zincblende zinc monoselenide, (111) biaxial strain, ε = +1% / GW (G0W0 from PBE) / theoretical band-gap energy: 2.3 eV; vs observed: unstrained ZnSe (F-43m): band gap 2.8 eV (0 K)
titanium monosulphide (TiS) (P-6m2, No. 187) / DFT (LDA) / theoretical band-gap energy: 0.0 eV
Sr$_{4}$SO$_{3}$ (Pm-3m, No. 221) / HSE06@PBE / theoretical band-gap energy: 4.3 eV
SiGe (P-3m1, No. 164) / MS2 / theoretical band-gap energy: 0.6 eV; vs observed: Si0.5Ge0.5 (alloy, amorphous): optical gap 1.43 eV (film, hydrogenated a-Si,Ge:H, about 50 at.% Ge, magnetron sputtered, Tauc plot)
Al$_{2}$PAs (P3m1, No. 156), under biaxial strain of +2.4% in the (11-20) plane, other dimensions fixed / DFT-r2SCAN / theoretical band-gap energy: 1.9 eV
GaAl2P3 (Imm2) / DFT-PBEsol / theoretical band-gap energy: 1.5 eV
B11 ZrAg, at p = 9 GPa / DFT (LDA) / theoretical band-gap energy: 0.0 eV
rubidium azide (RbN$_{3}$) (P4/mmm, No. 123) / DFT-PBEsol / theoretical band-gap energy: 3.7 eV
wurtzite carborundum / PBE0@PBE / theoretical band-gap energy: 3.8 eV; vs observed: band gap 3.3 eV (2H, indirect)
RbLaO2 (R-3m), at 7.5 GPa / HSE06@PBE / theoretical band-gap energy: 4.7 eV
BeHgZnTe3 (P3m1) / GW (G0W0 from PBE) / theoretical band-gap energy: 1.2 eV
cubic indium monophosphide (F-43m, No. 216), -3% [001] uniaxial strain / SCAN / theoretical band-gap energy: 0.9 eV; vs observed: unstrained InP (sphalerite, F-43m): band gap 1.35 eV (at Γ)